1. ZrAg₂In (110) surface in Fm-3m, 4.7 Å film: BEEF-vdW E_vac − EF 4.21 eV
2. rock salt LaS in Fm-3m: LDA electronic DOS in a window of about ±0.4 eV centered on the Fermi energy 0.536 states/eV per atom
3. Fe₂IrAl₃ (110) surface in P4/mmm, 8.2 Å film: r²SCAN magnetic moment 0.71 μ_B/atom
4. Cs₈SeCl₅Br₂ in P2/m, far pair: r²SCAN+D3(BJ)-ATM (remark: doubtful: it includes the strain energy of another functional's geometry) pair interaction energy E_int (negative values indicate attraction) 0.005 eV
5. NiCu₅In₂ in P4/mmm, neutral oxygen at an interstitial site (Oᵢ), 32-atom cell, from the pure elements: PBEsol defect formation energy -0.36 eV
6. chalcopyrite-type CuPN₂: ωB97X theoretical largest gap near EF 8.463 eV, theoretical highest occupied to lowest unoccupied eigenvalue gap 8.463 eV
7. Hf₅ZrC₂N₄ in P-3m1, neutral hafnium-site vacancy (V(Hf)) (site 2 of 3), 36-atom cell, from the pure elements: WC (remark: doubtful: it includes the strain energy of another functional's geometry) defect formation energy 2.72 eV
8. V₁₂CoPd₃ in Fm-3: PBEsol volume 13.1 Å³ per atom